Calculations on Ni₂Pd₃Cu [P4/mmm, tetragonal] with r2SCAN yield a reflectance (450 nm) of 61 %, a reflectance (550 nm) of 66 %, a reflectance (633 nm) of 70 % and a reflectance (650 nm) of 70 %.

With r²SCAN+rVV10, we obtain for La₃Te₂S [C2/m, monoclinic] a reflectance (450 nm) of 20 %, a reflectance (550 nm) of 16 %, a reflectance (633 nm) of 22 % and a reflectance (650 nm) of 27 %.

With r2SCAN, we obtain for Ba₂PdCu₂ [C2/m, monoclinic] a reflectance (450 nm) of 42 %, a reflectance (550 nm) of 42 %, a reflectance (633 nm) of 47 % and a reflectance (650 nm) of 48 %.

Calculations on BaIn2Ge2 [P-3m1] with r2SCAN yield a reflectance (450 nm) of 55 %, a reflectance (550 nm) of 48 %, a reflectance (633 nm) of 46 % and a reflectance (650 nm) of 46 %.

With r2SCAN, we obtain for o-MAX ScMo₂AlC₂ a reflectance (450 nm) of 40 %, a reflectance (550 nm) of 42 %, a reflectance (633 nm) of 45 % and a reflectance (650 nm) of 46 %.

With r2SCAN, we obtain for MgPd3Ag2 [Cmmm] a reflectance (450 nm) of 54 %, a reflectance (550 nm) of 60 %, a reflectance (633 nm) of 62 % and a reflectance (650 nm) of 62 %.

With r2SCAN, we obtain for LaYCo [P2₁/m, monoclinic] a reflectance (450 nm) of 52 %, a reflectance (550 nm) of 52 %, a reflectance (633 nm) of 53 % and a reflectance (650 nm) of 54 %.

Calculations on Sc₃Rh₂Ge₃ [Cmcm, orthorhombic] with r2SCAN yield a reflectance (450 nm) of 46 %, a reflectance (550 nm) of 45 %, a reflectance (633 nm) of 50 % and a reflectance (650 nm) of 50 %.

Calculations on Zr3AuAl3 [Cmcm] with r2SCAN yield a reflectance (450 nm) of 44 %, a reflectance (550 nm) of 46 %, a reflectance (633 nm) of 49 % and a reflectance (650 nm) of 50 %.

Calculations on Y₂CrAlC [P4/mmm, tetragonal] with r2SCAN yield a reflectance (450 nm) of 43 %, a reflectance (550 nm) of 50 %, a reflectance (633 nm) of 49 % and a reflectance (650 nm) of 48 %.

Calculations on Pd8Bi2S [Immm] with r2SCAN yield a reflectance (450 nm) of 46 %, a reflectance (550 nm) of 55 %, a reflectance (633 nm) of 60 % and a reflectance (650 nm) of 60 %.

With r2SCAN, we obtain for CaPtZn₁₁ [C2/m, monoclinic] a reflectance (450 nm) of 64 %, a reflectance (550 nm) of 68 %, a reflectance (633 nm) of 71 % and a reflectance (650 nm) of 72 %.

With r2SCAN, we obtain for Hf₂MoZn [P4/mmm, tetragonal] a reflectance (450 nm) of 45 %, a reflectance (550 nm) of 45 %, a reflectance (633 nm) of 45 % and a reflectance (650 nm) of 45 %.

With r2SCAN, we obtain for Sc₈C₅ [C2/m, monoclinic] a reflectance (450 nm) of 34 %, a reflectance (550 nm) of 37 %, a reflectance (633 nm) of 41 % and a reflectance (650 nm) of 43 %.

Calculations on delta2-MoN with r2SCAN yield a reflectance (450 nm) of 52 %, a reflectance (550 nm) of 50 %, a reflectance (633 nm) of 53 % and a reflectance (650 nm) of 55 %.

Calculations on Rh6CuZn [C2/m] with r2SCAN yield a reflectance (450 nm) of 72 %, a reflectance (550 nm) of 76 %, a reflectance (633 nm) of 76 % and a reflectance (650 nm) of 76 %.